DFT results

Calculations on Ga8Te3Se4S (P1) with rVV10 yield a lattice constant a of 3.952 Å, a lattice parameter b of 6.834 Å and a c of 16.82 Å. Calculations on a neutral vacant Se site (Va_{Se}) (site 4 of 7) in S3 Se7 Sn3 Zr2 (P1, #1) (periodic cell with 30 atoms) with B1WC yield a calculated largest gap near E_F of 1.040 eV and a calculated energy of the lowest unoccupied state relative to the highest occupied state of 1.040 eV. Calculations on Co4NiAl3 (Cmmm) with SevenNet-0 (machine-learned potential) yield a bulk modulus K of 157 GPa. With r2SCAN, we obtain for a (101) film of SrRuGa (about 8 Å thick (on the ordered crystal's own axes), with Al for the outermost Ga) an E_vac − E_F of 3.7 eV. Calculations on Ge1 Si1 Ta1 (Fmm2, #42) with LDA (remark: doubtful: it includes the strain energy of another functional's geometry) yield a TaGe₂–TaSi₂ mixing energy (I4/mmm endmembers as reference) of 19.88 meV per atom. With MACE-MPA-0 (machine-learned potential), we obtain for Pb1 S1 Se1 Sn1 (R3̄m, #166) a formation energy of -0.5 eV atom⁻¹. Calculations on Ga substituting for Pt in TiPtS4 (P-3m1) (1 in 6) with HSE06+D3(BJ) (remark: doubtful: it includes the strain energy of another functional's geometry) yield a substitution energy E_sub of 0.0 eV. With HSE06, we obtain for a (001)-oriented surface of Ag1 F4 Mg1 (P2₁/c, #14) (5.4 Å thick film) an E_vac − E_F of 7.4 eV. Calculations on Sn substituting for In (Sn_{In}) (site 2 of 3) in Ga1 In5 Sb6 (P1, #1) (1/15 substitution) with MS0 (remark: doubtful: it includes the strain energy of another functional's geometry) yield a substitution energy E_sub of 0.7 eV. With r²SCAN+D4, we obtain for a sheet of CuO2 (R-3m) (2 layers) a D(E) averaged from about 0.2 eV below to about 0.2 eV above E_F of 1.180 states/eV per atom. Calculations on a two-dimensional structure of Cl1 Sb1 Se1 (R3̄m, #166) (thickness of 5 layers) with TASK yield an electron band mass of 0.23 m_e. Calculations on Cd2 Hg1 S5 Zn2 (Cm, #8) with HSE06 yield a density ρ of 5.123 g/cm³, a mean nearest-neighbour (NN) spacing of 2.410 Å, a lattice constant a of 13.41 Å, a lattice parameter b of 4.017 Å, a c of 9.894 Å and a β angle of the conventional unit cell of 119.4 degrees. Calculations on Cl substituting for N in CuBC4N4 (P-43m) (1 in 16) with LDA (remark: doubtful: the run may have ended in a false, metastable or unconverged electronic or spin state) yield a total magnetization of the cell of 0.000 Bohr magnetons and a maximum spin magnetic moment on a single atom of 0.000 Bohr magnetons. With vdW-DF-cx, we obtain for a (001)-oriented surface of Ca3 Ga1 In1 (Cmcm, #63) (5.3 Å thick film) (remark: doubtful: it includes the strain energy of another functional's geometry) a surface energy per unit area of 0.8 J/m2. With PBEsol+DMFT, we obtain for Pb substituting for Ti (Pb_{Ti}) (site 1 of 4) in C2 N3 Ti4 V1 (R3m, #160) (1/16 substitution) a max. long-lived d moment (PM state) of 0.431 Bohr magnetons and a largest instantaneous d-shell moment m_inst of 1.845 Bohr magnetons. Calculations on Cd1 Hg2 O6 Se1 (P1̄, #2) with HSEsol yield a calculated bandgap energy of 2.6 eV.